Q: What does LDA give for Cl6 Cu2 Te1 (space group R$\bar{3}$) (remark: doubtful: it includes the strain energy of another functional's geometry)?
A: The ΔE$_f$ is -0.67 eV atom⁻¹.

Q: What does LDA give for Mg2AgAuIn2Te6 (space group P1)?
A: The calculated band-gap energy is 0.00 eV.

Q: What does r2SCAN+rVV10 give for a substitutional tungsten impurity at the molybdenum site (4-fold site) in Co1 Mo1 Ru1 Si3 (space group R3m) (1 out of 6)?
A: The substitution energy E$_{sub}$ is 0.34 eV.

Task: estimate the HISS result for neutral molybdenum on the sulfur site (next to 2 Mo and 1 W) in a sheet of Mo1 S6 W1 Zr1 (periodic cell with 27 atoms).
Answer: calculated ε(lowest unoccupied) − ε(highest occupied) 0.357 eV

Task: estimate the MN12-SX result for ordered InAs$_{0.5}$Sb$_{0.5}$ (space group P1).
Answer: calculated ε(lowest unoccupied) − ε(highest occupied) 0.132 eV

Task: estimate the PBEsol result for the (101) Ga2 In1 Sn1 surface (space group P4/nmm) (8.2 Å slab).
Answer: work function Φ 3.98 eV

Task: estimate the PBEsol result for a substitutional lithium impurity at the mercury site (site 2 of 2) in ordered HgSn$_{0.5}$Si$_{0.5}$As$_2$ (space group I$\bar{4}$) (1 out of 8).
Answer: substitution energy E$_{sub}$ -0.63 eV

Q: What does HISS give for a substitutional arsenic impurity at the sulfur site (site 3 of 5) in a sheet of ordered Hf$_{0.5}$Zr$_{0.5}$S$_{1.25}$Te$_{0.75}$ (1 out of 15) (remark: doubtful)?
A: The work function Φ is 5.90 eV.

Q: What does HSE06 give for a substitutional arsenic impurity at the selenium site (site 6 of 6) in Mo2 Se6 Ti1 (space group P3m1) (1 out of 24) (remark: doubtful: it includes the strain energy of another functional's geometry)?
A: The substitution energy E$_{sub}$ is 1.62 eV.

Q: What does PBEsol give for Ru3Pt5 (space group P4/mmm)?
A: The average DOS within approximately ±0.2 eV of the Fermi level is 1.288 states/eV per atom, the isotropic shear modulus μ (Hill approximation) is 139.4 GPa, the Young's modulus E in the Hill approximation is 363.3 GPa, the elastic stiffness c11 is 509.4 GPa, the elastic stiffness c12 is 190.7 GPa and the elastic stiffness c13 is 232.3 GPa.

Q: What does rSCAN give for Co1 Pt2 Si3 (space group P2$_1$/m)?
A: The average DOS within approximately ±0.4 eV of the Fermi level is 0.250 states/eV per atom.

Task: estimate the PBEsol result for the (100) Ge1 S3 Sc4 surface (space group I4/mmm) (10.5 Å slab).
Answer: average DOS within approximately ±0.2 eV of the Fermi level 0.299 states/eV per atom